Formula  Case  Functional  Remark  ¹⁷O QCC (C_Q) [MHz]
amorphous indium gallium zinc oxide with an atomic ratio of In:Ga:Zn = 2:3:1  O atom (bonded to 3 In and 1 Zn; 3.93 Å from the defect) at an O vacancy holding one H (charge +1; as H on metal; the missing O was bonded to 1 In, 1 Ga and 1 Zn; nearest metals In at 1.7 Å, Zn at 2.1 Å, Ga at 2.4 Å, In at 3.2 Å and In at 3.4 Å)  LAK on r2SCAN geometries  such values missed their lab check; a learned potential made the glass; includes a lasting rearrangement of the glass  -3.73